Computed values

With r²SCAN, we obtain for an arsenic-for-tellurium substitution (site 2 of 4) in Cd7Se3Te4 (space group P1, no. 1) (1-in-8 replacement) a ΔE_sub of 1.58 eV.

Calculations on a tin-for-aluminum substitution (site 1 of 3) in Al4In3MgSr2 (space group P-4m2, no. 115) (1-in-16 replacement) with HSEsol yield a density of states within about 0.4 eV of the Fermi energy of 0.220 states/eV per atom.

Calculations on a (110)-oriented film of CoIr2 (≈9-Å-thick layer, film plane {100} in the underlying cubic frame, outermost Co exchanged for Rh) with r²SCAN yield a magnetic moment per atom of 0.40 μB per atom.

With r²SCAN, we obtain for the (11-20) surface of Y3N2 (space group R-3m) (3.5 Å film) a density of states within about 0.2 eV of the Fermi energy of 0.868 states/eV per atom.

With r²SCAN, we obtain for a neutral arsenic vacancy defect (site 1 of 2) in Al2GaN2As (space group P1, no. 1) (24 atoms per supercell, pure elements as reference) an E_form of 1.58 eV.

With r²SCAN, we obtain for a cadmium-for-scandium substitution in ZrCuScSe4 (space group Imma, no. 74) (1-in-4 replacement) a unit-cell parameter a of 7.725 Å, a unit-cell edge length b of 7.728 Å, a unit-cell parameter c of 11.00 Å, a doped-site bond distance d_avg, averaged over the 6 nearest neighbours of 2.805 Å and a relative variation of the volume per atom of 0.732 %.

Calculations on a neutral silicon vacancy defect (next to 4 C) in Si2C (space group I-4m2, no. 119) (in the silicon-rich limit, using a cell of 54 atoms) with LDA (remark: doubtful: it includes the strain energy of another functional's geometry) yield an E_form of 3.54 eV.

Calculations on MnScLi2S4 (space group P2/m, no. 10) with PBEsol+DMFT yield a largest screened d-shell local moment in the paramagnetic phase of 3.913 μ_B and a maximum instantaneous local moment of a d shell of 4.040 μ_B.

Calculations on the (11-20) surface of InScSe2 (space group R3m, no. 160) (film thickness 7.6 Å) with r2SCAN+SOC yield an ionization energy of 4.96 eV.

Calculations on the (010) surface of VK2Cl3F (space group Immm, no. 71) (film thickness 4.9 Å) with PBEsol (remark: not the ground state) yield an E_vac − E_CBM of 2.34 eV.

Calculations on InGa3PBi3 (space group Amm2, no. 38) with HSE06 yield a theoretical bandgap energy of 0.00 eV.

Calculations on an aluminum-for-magnesium substitution in PdLaMg2 (space group Cmcm, no. 63) (1-in-12 replacement) with PET-OMAD-S (machine-learned potential) yield a ΔE_sub of -0.77 eV.